Simulation summary

| Compound | Space group | System | Functional | Result |
|---|---|---|---|---|
| Cu4 Ge3 Li7 Mg1 Si1 | P4̄2m | - | r2SCAN+rVV10 | reflectivity difference ΔR between polarisations at λ = 633 nm 2 points; red-green coordinate a* minus yellow-blue coordinate b* 74 |
| Hf12 Li3 Mg1 N16 | Im3̄m | - | DFT (r2SCAN) | reflectivity difference ΔR between polarisations at λ = 633 nm 0 points; mean interband contribution to Im ε between 800 and 2500 nm 0.3; ⟨σ_abs⟩/V over the 700–1350 nm band for a small sphere in H₂O 34.6 μm² per μm³; ⟨σ_abs⟩/V over the 400–700 nm band for a small sphere in H₂O 12.6 μm² per μm³ |
| Hf7 N16 Sc8 Zn1 | R3̄m | - | DFT (r2SCAN) | reflectivity difference ΔR between polarisations at λ = 633 nm 8 points; red-green coordinate a* minus yellow-blue coordinate b* 34 |
| Ba2 Bi1 F2 | I4/mmm | - | r2SCAN+rVV10 | reflectivity difference ΔR between polarisations at λ = 633 nm 57 points; mean interband contribution to Im ε between 800 and 2500 nm 0.0; ⟨σ_abs⟩/V over the 700–1350 nm band for a small sphere in H₂O 36.7 μm² per μm³; ⟨σ_abs⟩/V over the 400–700 nm band for a small sphere in H₂O 4.3 μm² per μm³ |
| Hf1 N4 Sc3 | Pm3̄m | wavelength: 633, thickness: 10 | DFT (r2SCAN) | reflectivity difference ΔR between polarisations at λ = 633 nm 0 points |
| In3 O6 Sn1 | R3 | - | DFT (r2SCAN) | reflectivity difference ΔR between polarisations at λ = 633 nm 2 points; mean interband contribution to Im ε between 800 and 2500 nm 0.9; ⟨σ_abs⟩/V over the 700–1350 nm band for a small sphere in H₂O 38.1 μm² per μm³; ⟨σ_abs⟩/V over the 400–700 nm band for a small sphere in H₂O 2.9 μm² per μm³ |
| half-Heusler MgCuSn | - | - | DFT (r2SCAN) | reflectivity difference ΔR between polarisations at λ = 633 nm 0 points; red-green coordinate a* minus yellow-blue coordinate b* 54 |
| Ca1 N4 | I4/mmm | wavelength: 633, thickness: 10 | DFT (r2SCAN) | reflectivity difference ΔR between polarisations at λ = 633 nm 70 points |
| H3 Ni1 Sr1 | P6₃/mmc | - | DFT (r2SCAN) | reflectivity difference ΔR between polarisations at λ = 633 nm 6 points; mean interband contribution to Im ε between 800 and 2500 nm 11.8; ⟨σ_abs⟩/V over the 700–1350 nm band for a small sphere in H₂O 25.4 μm² per μm³; ⟨σ_abs⟩/V over the 400–700 nm band for a small sphere in H₂O 17.4 μm² per μm³ |
| Ag1 Se2 Zn1 | P4̄m2 | - | DFT (r2SCAN) | reflectivity difference ΔR between polarisations at λ = 633 nm 12 points; mean interband contribution to Im ε between 800 and 2500 nm 13.8; ⟨σ_abs⟩/V over the 700–1350 nm band for a small sphere in H₂O 29.3 μm² per μm³; ⟨σ_abs⟩/V over the 400–700 nm band for a small sphere in H₂O 8.5 μm² per μm³ |
| K5TaO4 | P4/nbm | - | DFT (r2SCAN) | reflectivity difference ΔR between polarisations at λ = 633 nm 13 points; mean interband contribution to Im ε between 800 and 2500 nm 1.1; ⟨σ_abs⟩/V over the 700–1350 nm band for a small sphere in H₂O 32.5 μm² per μm³; ⟨σ_abs⟩/V over the 400–700 nm band for a small sphere in H₂O 10.7 μm² per μm³ |
| Hg1 Li3 | Pm3̄m | - | DFT (r2SCAN) | reflectivity difference ΔR between polarisations at λ = 633 nm 0 points |
| Bi2 Ca11 O11 | C2/m | - | DFT (r2SCAN) | reflectivity difference ΔR between polarisations at λ = 633 nm 56 points |
| MgAlTi6N8 | Fm-3m | - | DFT (r2SCAN) | reflectivity difference ΔR between polarisations at λ = 633 nm 0 points; red-green coordinate a* minus yellow-blue coordinate b* 30 |
| Ag2 Ba3 K1 Li2 Po2 Te6 | Cmm2 | - | r2SCAN+rVV10 | reflectivity difference ΔR between polarisations at λ = 633 nm 32 points; red-green coordinate a* minus yellow-blue coordinate b* 35 |
| Hf1 N2 Sc1 | R3̄m | wavelength: 633, thickness: 10 | DFT (r2SCAN) | reflectivity difference ΔR between polarisations at λ = 633 nm 1 points |
| Li8 Na4 P1 Sn3 | Pm3̄m | - | DFT (r2SCAN) | reflectivity difference ΔR between polarisations at λ = 633 nm 0 points; mean interband contribution to Im ε between 800 and 2500 nm 14.6; ⟨σ_abs⟩/V over the 700–1350 nm band for a small sphere in H₂O 24.6 μm² per μm³; ⟨σ_abs⟩/V over the 400–700 nm band for a small sphere in H₂O 9.2 μm² per μm³ |
| Hf1 N3 Y2 | Immm | - | DFT (r2SCAN) | reflectivity difference ΔR between polarisations at λ = 633 nm 13 points; mean interband contribution to Im ε between 800 and 2500 nm 3.4; ⟨σ_abs⟩/V over the 700–1350 nm band for a small sphere in H₂O 28.7 μm² per μm³; ⟨σ_abs⟩/V over the 400–700 nm band for a small sphere in H₂O 16.1 μm² per μm³ |
| C₂₀H₅₆Br | Cmm2 | - | DFT (r2SCAN) | reflectivity difference ΔR between polarisations at λ = 633 nm 72 points |
| Ge1 In3 O6 | Ia3̄ | - | DFT (r2SCAN) | reflectivity difference ΔR between polarisations at λ = 633 nm 0 points; mean interband contribution to Im ε between 800 and 2500 nm 1.0; ⟨σ_abs⟩/V over the 700–1350 nm band for a small sphere in H₂O 38.9 μm² per μm³; ⟨σ_abs⟩/V over the 400–700 nm band for a small sphere in H₂O 3.5 μm² per μm³ |
| Cu4 La9 O18 Pd5 | P4/mmm | - | DFT (r2SCAN) | reflectivity difference ΔR between polarisations at λ = 633 nm 13 points; mean interband contribution to Im ε between 800 and 2500 nm 1.5; ⟨σ_abs⟩/V over the 700–1350 nm band for a small sphere in H₂O 23.4 μm² per μm³; ⟨σ_abs⟩/V over the 400–700 nm band for a small sphere in H₂O 15.5 μm² per μm³ |
| YHfN2 | Fd-3m | - | DFT (r2SCAN) | reflectivity difference ΔR between polarisations at λ = 633 nm 0 points; mean interband contribution to Im ε between 800 and 2500 nm 6.0; ⟨σ_abs⟩/V over the 700–1350 nm band for a small sphere in H₂O 2.6 μm² per μm³; ⟨σ_abs⟩/V over the 400–700 nm band for a small sphere in H₂O 46.5 μm² per μm³ |
| NaLa3O4 | Pm-3m | - | DFT (r2SCAN) | reflectivity difference ΔR between polarisations at λ = 633 nm 0 points; mean interband contribution to Im ε between 800 and 2500 nm 1.0; ⟨σ_abs⟩/V over the 700–1350 nm band for a small sphere in H₂O 25.8 μm² per μm³; ⟨σ_abs⟩/V over the 400–700 nm band for a small sphere in H₂O 32.9 μm² per μm³ |
| Nb1 O3 Sr1 | I4/mcm | - | DFT (r2SCAN) | reflectivity difference ΔR between polarisations at λ = 633 nm 1 points |
| Hf3ON3 | Pm-3m | - | DFT (r2SCAN) | reflectivity difference ΔR between polarisations at λ = 633 nm 0 points; mean interband contribution to Im ε between 800 and 2500 nm 7.8; ⟨σ_abs⟩/V over the 700–1350 nm band for a small sphere in H₂O 26.1 μm² per μm³; ⟨σ_abs⟩/V over the 400–700 nm band for a small sphere in H₂O 12.4 μm² per μm³ |
| Li15MgCu8Sn8 | F-43m | - | DFT (r2SCAN) | reflectivity difference ΔR between polarisations at λ = 633 nm 0 points; red-green coordinate a* minus yellow-blue coordinate b* 76 |
| Ag8 Nb3 O13 Sr3 Ti1 | P1̄ | wavelength: 633, thickness: 10 | r2SCAN+rVV10 | reflectivity difference ΔR between polarisations at λ = 633 nm 12 points |
| Mg1 O1 Sr3 | Pm3̄m | - | r2SCAN+rVV10 | reflectivity difference ΔR between polarisations at λ = 633 nm 0 points; mean interband contribution to Im ε between 800 and 2500 nm 12.4; ⟨σ_abs⟩/V over the 700–1350 nm band for a small sphere in H₂O 16.2 μm² per μm³; ⟨σ_abs⟩/V over the 400–700 nm band for a small sphere in H₂O 29.6 μm² per μm³ |
| Bi1 Pt1 Sr1 | F4̄3m | - | DFT (r2SCAN) | reflectivity difference ΔR between polarisations at λ = 633 nm 0 points; red-green coordinate a* minus yellow-blue coordinate b* 8.0 |
| Ba3 O2 Rb1 | Pmmn | - | DFT (r2SCAN) | reflectivity difference ΔR between polarisations at λ = 633 nm 30 points; mean interband contribution to Im ε between 800 and 2500 nm 8.7; ⟨σ_abs⟩/V over the 700–1350 nm band for a small sphere in H₂O 37.9 μm² per μm³; ⟨σ_abs⟩/V over the 400–700 nm band for a small sphere in H₂O 20.8 μm² per μm³ |
| Y2BiO2 | I4/mmm | - | DFT (r2SCAN) | reflectivity difference ΔR between polarisations at λ = 633 nm 64 points; mean interband contribution to Im ε between 800 and 2500 nm 1.4; ⟨σ_abs⟩/V over the 700–1350 nm band for a small sphere in H₂O 2.9 μm² per μm³; ⟨σ_abs⟩/V over the 400–700 nm band for a small sphere in H₂O 27.2 μm² per μm³ |
| C6 F5 Sr3 | P6̄m2 | - | DFT (r2SCAN) | reflectivity difference ΔR between polarisations at λ = 633 nm 79 points; mean interband contribution to Im ε between 800 and 2500 nm 0.1; ⟨σ_abs⟩/V over the 700–1350 nm band for a small sphere in H₂O 43.7 μm² per μm³; ⟨σ_abs⟩/V over the 400–700 nm band for a small sphere in H₂O 5.6 μm² per μm³ |